DFT results

orthorhombic GaTa in Cmcm, orthorhombic was studied in r²SCAN, where its formation energy equals -0.27 eV atom⁻¹.
monoclinic Ag₃Cl₆KNa₂ in C2/m, monoclinic was studied in r2SCAN+rVV10 shifted to the HSE06 gap, where its refractive index extrapolated to infinite wavelength equals 1.79, its ε_∞ equals 3.21, its index of refraction at 589 nm equals 1.82, its birefringence Δn at long wavelengths equals 0.023, its birefringence Δn at 589 nm equals 0.025 and its constringence equals 39.
Within HSE, cubic yttrium hydride oxide in F4̄3m, cubic is found to have a theoretical bandgap of 4.97 eV. Experiment gives YHO (fcc) an optical gap of 3.6 eV (film, direct allowed transitions, approximate value).
Within r²SCAN, monoclinic BaF₅Ga in C2/c, monoclinic is found to have a splitting of the top two valence bands of 0.03 eV.
orthorhombic PtScZr₂ in Immm, orthorhombic was studied in r²SCAN, where its 3d-projected electron count per Sc site in the occupied bands equals 1.7, its mean energy of the filled scandium 3d states measured from the Fermi level equals -1.86 eV, its 4d-projected electron count per Zr site in the occupied bands equals 3.2, its mean energy of the filled zirconium 4d states measured from the Fermi level equals -1.69 eV, its 5d-projected electron count per Pt site in the occupied bands equals 8.9 and its mean energy of the filled platinum 5d states measured from the Fermi level equals -3.93 eV.
Within r²SCAN, rhombohedral Al₃IrSc₂ in R3̄m, rhombohedral is found to have a theoretical bandgap of 0.00 eV.
rhombohedral Ba₂Mo₁₅Se₁₉ in R3̄c, rhombohedral was studied in r²SCAN, where its DOS at the Fermi level equals 0.52 per eV per atom.
Within r2SCAN+U, monoclinic Cr₂Li₃O₆V in C2/m, monoclinic is found to have a CBM effective mass of 32.00 m_e.
Na2CdUSe4 in P2/m was studied in r2SCAN+rVV10, where its mean atoms-in-molecules (AIM) basin volume for Na equals 9.5 Å³, its mean atoms-in-molecules (AIM) basin volume for Cd equals 18.1 Å³, its mean atoms-in-molecules (AIM) basin volume for U equals 20.6 Å³ and its mean atoms-in-molecules (AIM) basin volume for Se equals 35.4 Å³.
Within r²SCAN, hexagonal Mg₂RhSi₃ in P6₃/mmc, hexagonal is found to have a rhodium 4d density of states at the Fermi energy per eV per rhodium atom of 0.34 and a silicon 3p density of states at the Fermi energy per eV per silicon atom of 0.15.
TlMnFeCl5 in P-1 was studied in r2SCAN+U+rVV10, where its energy above the convex hull equals 42 meV per atom, its density ρ equals 4.10 g/cm^3 and its formation enthalpy with spin-orbit coupling equals -1.315 eV atom⁻¹.
Within r²SCAN, hexagonal GdInPdPt in P6₃mc, hexagonal is found to have a cell volume per atom of 20.5 Å³/atom.